Simulation summary

ZrPbGeSiO8 (I-4) by DFT (LDA) (remark: doubtful: it includes the strain energy of another functional's geometry) → energy of mixing from Zr2GeSiO8 and Pb2GeSiO8 in the I-4 structure -6.106 meV/atom